Simulation summary

[PET-OMat-S (machine-learned potential)] PbZn4SeTe4 in R3m, No. 160: heat of formation = -0.4 eV atom⁻¹
[AM05] CaO2 in Cmcm, No. 63, (001)-plane biaxial strain: -1.5%: computed minimum vertical band gap = 3.010 eV
[DFT (PBEsol)] RbKMgO2 in I4mm, No. 107: electron effective mass m* = 0.41 m_0
[HISS] FePt3B2 in Fmm2, No. 42, lattice parameters set to FeNi3B2 values: average DOS within approximately ±0.2 eV of the Fermi level = 0.248 states/eV per atom, spin polarization around the Fermi energy = 0.60 %, largest atomic spin magnetic moment = 2.581 Bohr magnetons
[MS-B86bl] SrPbAlNbO6 in F-43m: heat of formation = -2.5 eV atom⁻¹
[HSE06 hybrid DFT] AgAlSeS in I2_12_12_1, No. 24: volume per atom = 23 Å³/atom
[PBEsol+D3] Cs3Ag3P2 in R-3m (remark: without LO-TO splitting): ω_max(Γ) = 323 cm-1
[vdW-DF-C09] Ba2MgS3 in P-3m1, No. 164: volume per atom = 27 Å³/atom
[r2SCAN meta-GGA] PtCuAgSb in F-43m, No. 216: volume per atom = 17 Å³/atom
[r²SCAN+rVV10+SOC] Cs2PbF2Cl2 in I4/mmm, No. 139: electron effective mass m* = 0.67 m_0
[SevenNet-0 (machine-learned potential)] Ti2CB in P-3m1 (remark: without LO-TO splitting): ω_max(Γ) = 696 cm-1
[r2SCAN meta-GGA] NbRu2CN2 in Amm2: density ρ = 9.099 g/cc, mean nearest-neighbor separation = 2.156 Å, cell length a = 2.830 Å, unit cell dimension b = 2.895 Å, unit-cell edge length c = 14.93 Å, mean bond length between the Ru site and its 6 nearest neighbours = 2.200 Å
[PET-OMAD-S (machine-learned potential)] InAl2GaAs2Sb2 in Pm, No. 6, (010)-plane biaxial strain: -1.5%: volume per atom = 27 Å³/atom
[r²SCAN+rVV10] TaZnAl2 in P4/mmm, No. 123: average DOS within approximately ±0.2 eV of the Fermi level = 0.378 states/eV per atom, avg. Fermi velocity vF = 6.876 10⁵ m/s
[LDA (VWN)] Pd4NiAu in P4/mmm, No. 123: average DOS within approximately ±0.2 eV of the Fermi level = 1.350 states/eV per atom, spin polarization around the Fermi energy = -37.90 %, largest atomic spin magnetic moment = 0.870 Bohr magnetons
[HSE06 hybrid DFT] InAsO4 in I4_1/amd, No. 141: lowest optical-branch frequency at the BZ center (negative for an imaginary mode) = 86.87 cm-1
[DFT (PBEsol)] SrFeGe in P4/nmm (remark: not the ground state): volume per atom = 23 Å³/atom
[r2SCAN meta-GGA] Sb3Al2N5 in I-4m2, No. 119: density ρ = 5.513 g/cc, mean nearest-neighbor separation = 1.993 Å, cell length a = 3.193 Å, unit-cell edge length c = 28.91 Å, mean bond length between the Sb site and its 4 nearest neighbours = 2.370 Å
[PBEsol+D3(BJ)] K2NaH2F in Cm, -2.4% biaxial strain in the (001) plane: computed minimum vertical band gap = 3.401 eV
[r2SCAN meta-GGA] Ag2TiCrS4 in P2/m, No. 10 (remark: doubtful): average DOS within approximately ±0.2 eV of the Fermi level = 0.249 states/eV per atom, spin polarization around the Fermi energy = -89.71 %, largest atomic spin magnetic moment = 2.735 Bohr magnetons
[PBEsol+SOC] TiCoNiAl in F-43m: net magnetic moment μ = 0.1 μ_B/atom
[DFT (PBEsol)] TaRuCu in I4mm: heat of formation = -0.1 eV atom⁻¹
[PET-OMat-S+D3(BJ) (machine-learned potential)] In2Al2P3N in Pmm2, No. 25: heat of formation = -0.3 eV atom⁻¹
[HSE06 hybrid DFT] YCo3B2 in P6/mmm, No. 191, under 10 GPa pressure (remark: without LO-TO splitting): ω_max(Γ) = 638 cm-1
[SevenNet-l3i5 (machine-learned potential)] KClF2 in R-3m, No. 166: heat of formation = -1.7 eV atom⁻¹
[MACE-MPA-0+D3(BJ) (machine-learned potential)] BaZnPH in P3m1, No. 156: lowest optical-branch frequency at the BZ center (negative for an imaginary mode) = 112.9 cm-1
[HSE06 hybrid DFT] BaSrZn2Sn2 in P-3m1, No. 164: B0 = 39 GPa
[QSGW] LiNbO3 in P4mm: computed minimum vertical band gap = 5.509 eV [observed: LiNbO3 (R3c): smallest direct gap 3.8 eV (single crystal, optical absorption)]
[SevenNet-0 (machine-learned potential)] Rh3Pt3Au2Zn4 in I4/mmm, No. 139, -0.8% [001] uniaxial strain: lowest optical-branch frequency at the BZ center (negative for an imaginary mode) = 59.02 cm-1
[DFT (PBEsol)] Hf3PbO8 in P-43m, No. 215: total (electronic + ionic) dielectric constant = 33
[AM05] Sr4RuN4 in C2/c, No. 15: computed energy band gap = 0.0 eV
[HSE06 hybrid DFT] HfZr2Cu in P4/mmm, No. 123: θD from elastic constants = 305.9 K